DFT results

We ran SevenNet-l3i5 (machine-learned potential) on the (110) surface of BeCd2O3 (space group Cmc21) (15.0 Å film) and found that its surface energy is 1.64 J/m2.
We ran DFT (PBEsol) on a (110)-oriented C2NNbTi2 surface (space group No. 107) (13.0 Å thick film) and found that its surface energy is 1.62 J/m2.
We ran DFT (r2SCAN) on the (100) surface of MoNiSi (space group Pnma) (8.9 Å film) and found that its surface energy is 3.02 J/m2.
We ran DFT (PBEsol) on a (100)-oriented Ag4Al3 surface (space group No. 71) (7.6 Å thick film) and found that its surface energy is 1.15 J/m2.
When the (100) surface of RhNi3 (space group I4/mmm) (3.5 Å film) is calculated with vdW-DF2 (remark: doubtful: it includes the strain energy of another functional's geometry), the surface energy is 1.58 J/m2.
We ran DFT (PBEsol) on a (10-10)-oriented Ag5Se surface (space group No. 189) (13.1 Å thick film) and found that its surface energy is 0.84 J/m2.
When a (110)-oriented IrLiSbSc surface (space group No. 216) (6.8 Å thick film) is calculated with DFT (r2SCAN), the surface energy is 1.12 J/m2.
When the (100) surface of Hf2Ta3VC6 (space group C2/m) (4.7 Å film) is calculated with DFT (PBEsol), the surface energy is 3.82 J/m2.
When a (10-10)-oriented Al3Ir2PdZr3 surface (space group No. 189) (6.2 Å thick film) is calculated with HISS (remark: doubtful: it includes the strain energy of another functional's geometry), the surface energy is 2.39 J/m2.
We ran DFT (PBEsol) on a (010)-oriented AgAlCdTe3 surface (space group No. 8) (8.9 Å thick film) and found that its surface energy is 0.27 J/m2.
We ran PET-OMAD-S (machine-learned potential) on the (010) surface of TaAu5 (space group Amm2) (5.6 Å film) (remark: doubtful: the cells may differ in a second way, such as a distortion that only some of them made, so their differences needn't come from the stated change) and found that its surface energy is 1.19 J/m2.
We ran vdW-DF3-opt1 on a (001)-oriented Al2Au6Cu surface (space group No. 69) (18.6 Å thick film) (remark: doubtful: it includes the strain energy of another functional's geometry) and found that its surface energy is 1.21 J/m2.
We ran hybrid DFT (HSE06) on the (10-10) surface of VGaO3 (space group P63/mmc) (10.9 Å film) (remark: doubtful: it includes the strain energy of another functional's geometry) and found that its surface energy is 1.24 J/m2.
When the (001) surface of Ti2WCu4Al (space group P21/m) (11.3 Å film) is calculated with rev-vdW-DF2 (remark: doubtful: it includes the strain energy of another functional's geometry), the surface energy is 2.16 J/m2.
We ran SG4 on a (110)-oriented Al5Co4Ni surface (space group No. 123) (4.0 Å thick film) (remark: doubtful: it includes the strain energy of another functional's geometry) and found that its surface energy is 2.48 J/m2.
When a (11-20)-oriented Cl6CrRbV surface (space group No. 149) (6.2 Å thick film) is calculated with DFT (r2SCAN), the surface energy is 0.29 J/m2.
When the (100) surface of CaTl2Br4 (space group C2/m) (12.2 Å film) is calculated with r2SCAN+SOC (remark: doubtful: it includes the strain energy of another functional's geometry), the surface energy is 0.08 J/m2.
We ran vdW-DF2 on a (101)-oriented AlGa4La5 surface (space group No. 123) (10.9 Å thick film) (remark: doubtful: it includes the strain energy of another functional's geometry) and found that its surface energy is 1.04 J/m2.
We ran DFT-LDA on a (11-20)-oriented AgC2Li surface (space group No. 187) (7.5 Å thick film) (remark: doubtful: it includes the strain energy of another functional's geometry) and found that its surface energy is 0.32 J/m2.
When the (110) surface of Hf3ZrCo2 (space group Pmc21) (11.4 Å film) is calculated with PET-OMat-S (machine-learned potential), the surface energy is 1.80 J/m2.
We ran MACE-MPA-0 (machine-learned potential) on a (010)-oriented Mg6SSe5 surface (space group No. 12) (5.7 Å thick film) and found that its surface energy is 0.64 J/m2.
We ran DFT (PBEsol) on a (100)-oriented Bi2IrSc4 surface (space group No. 140) (11.0 Å thick film) and found that its surface energy is 1.22 J/m2.
When a (11-20)-oriented Co3Fe3Mn surface (space group No. 160) (4.9 Å thick film) is calculated with DFT (PBEsol) (remark: doubtful), the surface energy is 3.00 J/m2.
When a (101)-oriented Ir4RuW5 surface (space group No. 123) (10.9 Å thick film) is calculated with DFT (PBEsol), the surface energy is 3.63 J/m2.